[DFT-r2SCAN] Cs3K2TlF6 (C2/m): conduction-band density-of-states effective mass = 1.2 m_e, effective density of states in the conduction band at 300 K = 3.5e+19 per cm³, energy of the next conduction band above the lowest one = 0.72 eV, hole mass = 3.7 m_e, m*_DOS,h = 5.4 m_e, valence band effective density of states Nv at 300 K = 3.2e+20 per cm³
[r²SCAN+rVV10] C14H13BrO3 (P-1, triclinic): conduction-band density-of-states effective mass = 7.7 m_e, effective density of states in the conduction band at 300 K = 5.4e+20 per cm³, energy of the next conduction band above the lowest one = 0.29 eV, hole mass = 12 m_e, m*_DOS,h = 8.1 m_e, valence band effective density of states Nv at 300 K = 5.8e+20 per cm³